Calculated properties

[r2SCAN+rVV10] ordered CdSe0.5S0.5 (P3m1, trigonal): formation energy = -0.75 eV per atom
[r²SCAN] Gd2V2O7 (Fd-3m, cubic): formation energy = -3.18 eV per atom
[r²SCAN] scheelite SrWO4 (I41/a, tetragonal): formation energy = -2.89 eV per atom [expt.: formation enthalpy = -398.3 kcal/mol (298 K)]
[r2SCAN+rVV10] BiGaTe (Cm): formation energy = -0.19 eV per atom
[r2SCAN+rVV10] ordered InAs0.75P0.25 (Pmm2, orthorhombic): formation energy = -0.36 eV per atom
[r2SCAN+rVV10] Na3SiSe4 (P21/c): formation energy = -1.01 eV per atom
[r2SCAN+rVV10] Ca4Bi1.467As0.533O (I4/mmm, tetragonal), random alloy: formation energy = -1.81 eV per atom
[r²SCAN] Ni3Si0.75Fe0.25 (Pm-3m, cubic), random alloy: formation energy = -0.34 eV per atom
[r²SCAN] BeSSe (Se content 63.1%) (F-43m, cubic), random alloy: formation energy = -1.03 eV per atom
[r²SCAN] Hf0.75Mn0.25B2 (P6/mmm, hexagonal), random alloy: formation energy = -0.82 eV per atom
[r2SCAN+U] α-Sr2VO4: formation energy = -3.01 eV per atom
[r2SCAN+rVV10] BiRhS2 (P3m1): formation energy = -0.46 eV per atom
[r2SCAN+rVV10] LiI·H2O (Pmma, orthorhombic): formation energy = -1.23 eV per atom [expt.: LiI(H2O) (phase not stated): formation enthalpy = -141.4 kcal/mol, or -1.226 eV/atom (single crystal)]
[r²SCAN] Cu0.375Ag0.625AlSe2 (I-42d, tetragonal), random alloy: formation energy = -0.74 eV per atom
[r²SCAN] HfTi3Se (Pnma): formation energy = -0.53 eV per atom
[r2SCAN+rVV10] Sb0.25Bi0.75 (R-3m, rhombohedral), random alloy: formation energy = 0.00 eV per atom
[r²SCAN] DyFe2SiC (Cmcm, orthorhombic): formation energy = -0.46 eV per atom
[r2SCAN+rVV10] Ta0.75W0.25Se2 (P63/mmc, hexagonal), random alloy: formation energy = -0.85 eV per atom
[r2SCAN+rVV10] CuAlTeS (I-42d, tetragonal), random alloy: formation energy = -0.63 eV per atom
[r2SCAN+rVV10] CaCe2Br6 (C2/m, monoclinic): formation energy = -2.05 eV per atom
[r²SCAN] TiCr2AlC2 (P63/mmc, hexagonal): formation energy = -0.43 eV per atom
[r²SCAN] TiTaC2 (P4/mmm, tetragonal): formation energy = -0.90 eV per atom
[r2SCAN+rVV10] Hg4TeS3 (Pmn21): formation energy = -0.18 eV per atom
[r²SCAN] Ba3Ga4O9 (P-1): formation energy = -2.53 eV per atom